First-principles data

According to rev-vdW-DF2, W3VS5Se3 (P3m1) (+2% biaxial strain in the (0001) plane) has a total magnetic moment per atom of 0.1 μ_B/atom.
At the TPSS level, hexagonal Laves phase NbFe2 ((0001) plane strained biaxially by -4.5%) (remark: doubtful) shows a total magnetic moment per atom of 0.2 μ_B/atom.